With r2SCAN+rVV10, we obtain for Sr2Pd3Bi2 (space group C2/m) a single-crystal elastic constant C44 of 21.4 GPa, a single-crystal elastic constant C55 of 16.1 GPa, a single-crystal elastic constant C66 of 16.7 GPa, a single-crystal elastic constant C15 of 1.1 GPa, a single-crystal elastic constant C25 of -7.4 GPa and a single-crystal elastic constant C35 of -0.5 GPa. With r2SCAN, we obtain for Y2PtAu3 (space group Pmm2) a CIELAB lightness L* of 72, an a* coordinate in CIELAB color space of 13, a b* coordinate in CIELAB colour space of 7 and a CIELAB chroma of 15. With r2SCAN+U, we obtain for BaFe(BO3)2 (space group P-1, triclinic) an electron mass 13° off the [10−1] direction of 4.3 m0, an electron effective mass at 16° from the b axis of 5.7 m0 and an electron mass 22° off the [111] direction of 15 m0. With r2SCAN, we obtain for ordered ScGa0.8Al0.2 (space group P4/mmm, tetragonal) a worst-axis ρ_0λ of 27.2 ×10⁻¹⁶ Ω m².